Simulation summary

largely disordered Ni3Ti on amorphous HfO2 with 7 O/nm² between them; DFT-r2SCAN (remark: a learned potential made the glass; this method failed its lab check); eWF: 4.410 eV
largely disordered NiPb gate on a-Al₂O₃, interfacial oxygen 7 nm⁻²; DFT-r2SCAN (remark: a learned potential made the glass; this method failed its lab check); eWF: 4.944 eV